Computed values

Task: estimate the r²SCAN+rVV10//rev-vdW-DF2 result for CH2C on Ru(0001) (remark: the same calculation in rev-vdW-DF2 missed its lab check).
Answer: formation energy (against CH4(g) and H2(g)) 1.44 eV

Q: What does RPBE//rev-vdW-DF2 give for CH2NH2 on Mo(110) (remark: the same calculation in rev-vdW-DF2 missed its lab check)?
A: The formation energy (against CH4(g), NH3(g) and H2(g)) is 0.83 eV.

Task: estimate the HSE06 result for interstitial oxygen in low-density amorphous InGaZnO4 (5.53 g/cm³) (EF = Ec, μ = ½E(O2), O_a–O_b peroxo species when q = 0, r(O_a–Ga) = 1.99 Å, r(O_a–Zn) = 2.10, 2.43 Å, r(O_b–Zn) = 1.98, 2.01 Å) (remark: a learned potential made the glass; not checked against measurements, and a related check on crystals missed; one site in one model).
Answer: formation energy (charge 0) 0.32 eV and formation energy (charge -2) -1.68 eV